Calculated properties

## dehydrated amorphous SiO2 with strained, exposed Si sites and 1.4 free OH/nm², N atom (bonded to 2 C and Hf) of intact adsorbed HfCp(NMe2)3, adsorption density 0.69 nm⁻²
HSE06 ΔSCF on r²SCAN+rVV10 geometries results
remark: not checked against measurements; one small patch, and a learned potential made the glass; the surface is metastable, as it has a lower form; partly dissociated, with a bond stretched by over 18%
core-level shift of N 1s, referenced to N bonded to 2 C and Hf in isolated HfCp(NMe2)3, mean of 3 such atoms: 1.46 eV

## gallium zinc oxide (amorphous, 1 Ga per 5 Zn), O atom (bonded to 4 Zn; 3.07 Å from the defect) at an O vacancy holding two H (charge 0; as two H on metals; the missing O was bonded to 4 Zn; nearest metals Zn at 1.6 Å, Zn at 2.1 Å, Zn at 2.1 Å, Zn at 2.7 Å and Zn at 3.5 Å)
DFT-r2SCAN results
remark: not checked against measurements; a learned potential made the glass; includes a lasting rearrangement of the glass; with the core hole its sign may differ
O 1s binding energy shift in the initial-state approximation, relative to the O mean in the pristine film: 0.23 eV
defect-induced initial-state shift in the O 1s binding energy of the same atom: 0.31 eV

## TaSi2 (space group P6222), C trapped at a vacancy of Si, C next to 5 Si and 5 Ta, including the vacancy's formation, C taken from CH4 with release of H2, removed Si referred to the pure element
PBEsol on rescaled r²SCAN geometries results
remark: not checked against measurements
solution energy without ZPE correction: 4.82 eV
impurity solution energy after r2SCAN zero-point correction: 4.20 eV

## 3C-SiC, Ga-for-C substitution, defect charge +1, spin moment 2 μ_B, concentration 1·10²⁰ cm⁻³, neglecting scattering by free electrons and holes
PBEsol (partly with r²SCAN force constants) + T-matrix and Boltzmann transport results
remark: the same calculation in r2SCAN missed its lab check on dopants that give free carriers; the defect's scattering is probably a little low; leaves out scattering by the defect's spin or reorientation; rough, as its electronic state depends on the k-points; sensitive to a small gap between the defect's levels
mode-averaged phonon-defect scattering rate at ν = 2 THz: 1.8 ns⁻¹
mode-averaged phonon-defect scattering rate at ν = 3 THz: 27 ns⁻¹
mode-averaged phonon-defect scattering rate at ν = 4 THz: 450 ns⁻¹
mode-averaged phonon-defect scattering rate at ν = 6 THz: 250 ns⁻¹
mode-averaged phonon-defect scattering rate at ν = 8 THz: 180 ns⁻¹
mode-averaged phonon-defect scattering rate at ν = 12 THz: 160 ns⁻¹

## supported Nb_2 cluster on a single layer of MoSe2, unreacted adsorbed state
r²SCAN+rVV10 results
remark: this method missed its lab check; rests on an intact structure that is metastable against reacting with the surface
relative energy of the upright or heaped isomer with respect to the flat-lying isomer: 0.61 eV

## hexagonal BN, defect pair of a Mg-for-B substitution and a C-for-B substitution, charge state -1, total spin S = 1/2, near-C1 symmetry, experimental lattice constants
PBEsol on HSE06 geometries results
remark: this charge is never the stable one
spin population summed over all B atoms: 0.51 electrons
spin population summed over all C atoms: 0.34 electrons
spin population summed over all Mg atoms: 0.02 electrons
spin population summed over all N atoms: 0.14 electrons

## gaseous SiMe3(NHMe), name: trimethyl(methylamino)silane
binary-encounter-Bethe (BEB) theory on G0W0 levels//ωB97X-D3(BJ) results
remark: not checked against measurements
electron energy at the peak of the ionisation cross section: 70 eV

## single Fe adatom on bare CoSi2(111), ending in a Si-Co-Si trilayer
rev-vdW-DF2 results
remark: the same calculation in r2SCAN+rVV10 missed its lab check on barriers
adatom migration barrier for hopping in the most favorable direction: 1.731 eV

## indium gallium oxide (amorphous, 1 In per 5 Ga), Ga atom (bonded to 5 O at 1.85 to 2.09 Å), melt-quench model no. 3, without defects
HSE06 on r²SCAN geometries results
remark: such values missed their lab check; a learned potential made the glass
quadrupole interaction constant C_Q of the ⁷¹Ga nucleus: 15.2 MHz

## ZB Al0.67Sc0.33N:Si,C (8.33% of cations replaced by Si, 8.33% of anions by C), zero stress, one Al28Sc16Si4C4N44 special quasirandom structure (SQS)
DFT (LDA) results
remark: not checked against measurements
a: 4.494 Å

## amorphous In-Ga-Zn oxide (In:Ga:Zn = 3:2:1), O atom (neighbours Ga at 1.83 Å (which has 4 O), In at 2.07 Å (5 O), In at 2.17 Å (6 O)), defect-free, quenched sample 1, 1 eV broadening, energy scale calibrated to ZnO's measured peak
LAK with a full core hole on r²SCAN geometries results
remark: such values missed their lab check; a learned potential made the glass
X-ray absorption onset E_onset at the O K edge (0.25 Mb criterion): 531.81 eV
O K-edge absorption centroid position in the 528–548 eV window: 538.44 eV
X-ray absorption peak energy E_p (O K edge, 1st of 4 peaks): 534.5 eV
energy of the 2nd of 4 peaks in the O K-edge XANES: 537.7 eV
energy position of peak 3 of 4 in the O K-edge absorption spectrum: 542.3 eV
O K-edge NEXAFS peak position (4th of 4): 546.8 eV

## added Ru atom in a-Y2O3, total charge +3, E_F halfway between the band edges, sample mean over cells with the metal at each cell's lowest-energy site
HSE06 on r²SCAN geometries results
remark: not checked against measurements; a learned potential made the glass; the glass settled further in some cells
solution energy referenced to the isolated Ru atom: -3.38 eV

## hydroxylated monoclinic HfO2(-111), with 2.3 terminal OH and 2.3 bridging OH per nm², band of the antisymmetric Hf-O stretch of O bonded to C and two Hf (mixed with the symmetric Hf-O stretch of OH bonded to two Hf; one mode per cell) at the reacting site after the step O-H* + Hf(OMe)4 → O-Hf(OMe)3* + MeOH, 1.3 nm² cell
DFT-PBEsol results
remark: not checked against measurements; the product may have lower forms; less sure, as it couples to atoms that were held
surface-normal component of the infrared intensity per cell: 11 km/mol

## the reaction Ru(CO)4* → Ru(CO)3* + CO* on Ru(0001) precovered with 7.9 NH per nm², 1.02 nm² cell
harmonic transition-state theory on rev-vdW-DF2 results
remark: this method missed its lab check on clean surfaces' barriers; the layer rearranges into a higher form than its reference, and a lower one may exist; may be too fast, as any rise to the separated fragments isn't counted
log10 of the reactive sticking coefficient at 300 °C, neglecting site blocking by the layer: 0.0

## thermal ALD of ZrAl3 on Al-terminated D023-ZrAl3(110) from ZrBr4, then Al(N(CH3)2)3, then H2, doses: 10 Pa for 2 s then 100 Pa for 10 s then 100 Pa for 10 s, with 5 s purges
a mean-field microkinetic model on RPBE//rev-vdW-DF2 (worse than guessing on published processes) results
remark: this model missed its lab check; saturation is unsure, as dense layers rebuild the surface; growth; the co-reactant alone keeps depositing its own metal
net Al growth per cycle at 300 °C: 1.7 atoms/nm²
net Zr growth per cycle at 300 °C: 0.66 atoms/nm²

## indium zinc oxide (amorphous, 1 In per 2 Zn), O atom (bonded to 1 In and 3 Zn; 3.00 Å from the defect) at an O vacancy holding two H (charge +2; as one H on metal and a hydroxyl; the missing O was bonded to 1 In and 3 Zn; nearest metals Zn at 1.9 Å, Zn at 2.0 Å, In at 2.2 Å, Zn at 2.2 Å and Zn at 2.8 Å)
LAK on r²SCAN geometries results
remark: such values missed their lab check; a learned potential made the glass
¹⁷O quadrupole coupling C_Q (eQV_zz/h): -3.61 MHz